HSE06 on r2SCAN geometries run on 4H-SiC (P63mc) doped with 7.6×10²⁰ cm⁻³ Bi (1.56% of the C sublattice), periodic array of neutral dopants, site beside 4 Si (hexagonal), at the undoped r2SCAN lattice, site symmetry 3m, no spin-orbit coupling (remark: not checked against measurements; another form is close in energy, and other methods may prefer it; the valence band edge is ill-defined) finished: calculated mean energy of the lowest Bi p level in the gap (above the valence band edge) = 0.020 eV, calculated bottom of the lowest Bi p level in the gap (above the valence band edge) = -0.050 eV, calculated top of the lowest Bi p level in the gap (above the valence band edge) = 0.11 eV, filling of the lowest Bi p level in the gap = 100 %, share on Bi of the lowest Bi p level in the gap = 29 %